Computed values

Ti2N2O (Cmc21) | r2SCAN | computed energy band gap 2.5 eV
HfTi3O8 (Cmmm), +3% equibiaxial strain in (100) | optB88-vdW | harmonic average of the effective mass of holes over crystal directions 2.362 m_e
Mn3Ni2AgP3 (Amm2), +0.8% equibiaxial strain in (001) | PBEsol | DOS within ~0.2 eV of EF 0.658 states/eV per atom | spin polarization near EF -29.90 % | largest on-site spin moment 2.271 μB | total energy per atom referenced to zero strain 0.867 meV per atom | average in-plane stress (σxx + σyy)/2 (tensile > 0) 1.617 GPa
Cs2CuAlCl6 (Fm-3m) | PBE+D4+U | computed minimum direct band gap 1.928 eV
Cu5NiSn2 (Amm2), -1% equibiaxial strain in (010) | r2SCAN | DOS within ~0.2 eV of EF 0.381 states/eV per atom | average in-plane stress (σxx + σyy)/2 (tensile > 0) -1.402 GPa
Mg2MoN2Cl (P-6m2) | LDA | atomic volume 13 Å³ per atom
B4AlNAs4 (R3m) | SevenNet-0 (machine-learned potential) | elastic constant C44 49.91 GPa | νH 0.310 | vL (polycrystal) 6.627 km s⁻¹ | polycrystalline transverse sound velocity 3.480 km s⁻¹ | Debye temperature from elastic constants 488.4 K
CaMg2Sb2 (P-3m1), +1.2% equibiaxial strain in (10-10) | PBEsol (remark: without LO-TO splitting) | top zone-centre optical mode 240 cm-1